Compound	Case	Method	Remark	Relative energy ΔE taking the bulk m-phase (P21/c) and isolated H$_2$O at 0 K as zero [meV per cation]	Bulk energy difference ΔE, parent phase minus monoclinic (P21/c) phase [meV per cation]
unsupported (110) nanosheet comprising 8 cationic layers of orthorhombic Pca21-ZrO$_2$	top and bottom surfaces each with 2 adsorbed H$_2$O per 37 Å² cell, polar direction c	r2SCAN on r2SCAN+rVV10 geometries	not checked against measurements	71.6	50.0
unsupported (100) nanosheet comprising 6 cationic layers of orthorhombic Pca21-Hf$_{0.5}$Zr$_{0.5}$O$_2$	c-axis polarization, alternating hafnium and zirconium planes, H$_2$O uptake of 1 per 26 Å² per side	r2SCAN on r2SCAN+rVV10 geometries	not checked against measurements	162.9	54.6